amorphous In-Zn-O with In:Zn = 1:2, Zn atom (bonded to 6 O at 2.00 to 2.36 Å), quenched structure 3, no defects | r²SCAN with semicore states (remark: such values missed their lab check; a learned potential made the glass; the sign means little, as η is near 1) | quadrupole coupling C_Q of ⁶⁷Zn: -10.8 MHz
amorphous In-Zn oxide (In:Zn = 2:1), Zn atom (bonded to 4 O at 1.95 to 2.14 Å), defect-free, quenched sample 7 | r²SCAN with semicore states (remark: such values missed their lab check; a learned potential made the glass) | quadrupole coupling C_Q of ⁶⁷Zn: 35.2 MHz
amorphous InGaZnO4, Zn atom (bonded to 4 O; to 5 O without the defect; 3.60 Å from the defect) at an O vacancy with one H 2.3 Å away (charge -1; as H on metal; the missing O was bonded to 3 In and 1 Ga; the metals nearest to the vacant site are In at 1.9 Å, In at 1.9 Å, Ga at 2.1 Å, In at 2.6 Å and Ga at 3.6 Å) | HSE06 on r²SCAN geometries (remark: such values missed their lab check; a learned potential made the glass; it may ionize in a larger cell; metals trap two of the electrons, and in HSE06 such forms are almost never as stable as charge +1) | quadrupole coupling C_Q of ⁶⁷Zn: 30.6 MHz
amorphous Ga-Zn-O with Ga:Zn = 2:1, Zn atom (bonded to 4 O; 3.44 Å from the defect) at an O vacancy (charge 0; the missing O was bonded to 2 Ga and 1 Zn; nearest metals Ga at 1.6 Å, Zn at 1.8 Å, Ga at 2.3 Å, Ga at 2.5 Å and Zn at 3.4 Å) | LAK on r²SCAN geometries (remark: such values missed their lab check; a learned potential made the glass) | quadrupole coupling C_Q of ⁶⁷Zn: -24.4 MHz